Computed values

Formula & System & Functional & Remark & Result \\
\hline
unsupported (10$\bar{1}$0) nanosheet of 6 cation layers taken from the wurtzite polymorph of GaN (P6_3mc) & in-plane lattice relaxed, with areas as cut, bare & r2SCAN+rVV10 & not checked against measurements & effective CN in cation plane 1, numbered from the surface inward and averaged over both faces 3.4; effective CN in cation plane 2, numbered from the surface inward and averaged over both faces 4.0; effective CN in cation plane 3, numbered from the surface inward and averaged over both faces 4.0 \\
a free-standing (110) film of 4 cation layers cut from non-polar orthorhombic (Pbcn) ZrO2 & indexed on a 5.0 × 5.6 × 5.2 Å cell, with 2 H2O taken up on each face per 39 Å² cell & r2SCAN+rVV10 & not checked against measurements; the Pbcn crystal isn't quite a minimum; it may have no barrier to the lower form; only metastable & effective CN in cation plane 1, numbered from the surface inward and averaged over both faces 5.9; effective CN in cation plane 2, numbered from the surface inward and averaged over both faces 6.1 \\
a free-standing (100) film of 8 cation layers cut from body-centred tetragonal (P42/mnm) ZnO & indexed on a 5.5 × 5.5 × 3.3 Å cell, bare & r2SCAN+rVV10 & not checked against measurements & effective CN in cation plane 1, numbered from the surface inward and averaged over both faces 3.4; effective CN in cation plane 2, numbered from the surface inward and averaged over both faces 3.9; effective CN in cation plane 3, numbered from the surface inward and averaged over both faces 4.0; effective CN in cation plane 4, numbered from the surface inward and averaged over both faces 4.0 \\
isolated slab with 5 metal-atom layers built from bulk ferroelectric Pca21 HfO$_2$ in the (111) orientation & polar axis c, with 1 HF taken up on each face per 45 Å² cell & r2SCAN+rVV10 & not checked against measurements & effective coordination number (ECN) in cation layer 1, counting from the positively polarised face 5.9; effective coordination number (ECN) in cation layer 2, counting from the positively polarised face 6.7; effective coordination number (ECN) in cation layer 3, counting from the positively polarised face 6.6; effective coordination number (ECN) in cation layer 4, counting from the positively polarised face 6.5; effective coordination number (ECN) in cation layer 5, counting from the positively polarised face 6.0 \\
a free-standing (101) film of 8 cation layers cut from polar orthorhombic (Pca21) Hf0.5Zr0.5O2 & polar axis c, Hf and Zr in alternate planes, at +3% biaxial strain, bare & r2SCAN+rVV10 & not checked against measurements; it may have no barrier to the lower form; only metastable & effective coordination number (ECN) in cation layer 1, counting from the positively polarised face 4.8; effective coordination number (ECN) in cation layer 2, counting from the positively polarised face 6.3; effective coordination number (ECN) in cation layer 3, counting from the positively polarised face 6.4; effective coordination number (ECN) in cation layer 4, counting from the positively polarised face 6.2; effective coordination number (ECN) in cation layer 5, counting from the positively polarised face 6.5; effective coordination number (ECN) in cation layer 6, counting from the positively polarised face 6.6 \\
a free-standing (100) film of 10 cation layers cut from rutile (P42/mnm) SnO2 & bare & r2SCAN+rVV10 & not checked against measurements & effective CN in cation plane 1, numbered from the surface inward and averaged over both faces 4.9; effective CN in cation plane 2, numbered from the surface inward and averaged over both faces 6.0; effective CN in cation plane 3, numbered from the surface inward and averaged over both faces 6.0; effective CN in cation plane 4, numbered from the surface inward and averaged over both faces 6.0; effective CN in cation plane 5, numbered from the surface inward and averaged over both faces 6.0 \\
unsupported (0001) nanosheet of 3 cation layers taken from the wurtzite polymorph of AlN (P6_3mc) & 2×2 cell, with 3 × (F⁻ added on the positive face and H⁺ added on the negative face) per 33 Å² cell & r2SCAN+rVV10 & not checked against measurements & effective coordination number (ECN) in cation layer 1, counting from the positively polarised face 3.8; effective coordination number (ECN) in cation layer 2, counting from the positively polarised face 4.0; effective coordination number (ECN) in cation layer 3, counting from the positively polarised face 3.9 \\
a free-standing (110) film of 2 cation layers cut from rutile (P42/mnm) GeO2 & bare & r2SCAN+rVV10 & not checked against measurements & effective CN in cation plane 1, numbered from the surface inward and averaged over both faces 5.2 \\
(100)-oriented freestanding β-Ga$_2$O$_3$ (C2/m) film 6 cation layers thick & indexed on a 12.2 × 3.0 × 5.8 Å cell, bare & r2SCAN+rVV10 & not checked against measurements & effective CN in cation plane 1, numbered from the surface inward and averaged over both faces 4.5; effective CN in cation plane 2, numbered from the surface inward and averaged over both faces 4.9; effective CN in cation plane 3, numbered from the surface inward and averaged over both faces 4.9 \\
free-standing α-Al$_2$O$_3$ in the corundum structure (R$\bar{3}$c, (10$\bar{1}$0) slab, thickness = 12 cation layers) & indexed on a 4.8 × 4.8 × 13.0 Å cell, with 3 H2O taken up on each face per 62 Å² cell & r2SCAN+rVV10 & not checked against measurements & effective CN in cation plane 1, numbered from the surface inward and averaged over both faces 4.9; effective CN in cation plane 2, numbered from the surface inward and averaged over both faces 5.5; effective CN in cation plane 3, numbered from the surface inward and averaged over both faces 5.7; effective CN in cation plane 4, numbered from the surface inward and averaged over both faces 5.8; effective CN in cation plane 5, numbered from the surface inward and averaged over both faces 5.8; effective CN in cation plane 6, numbered from the surface inward and averaged over both faces 5.8 \\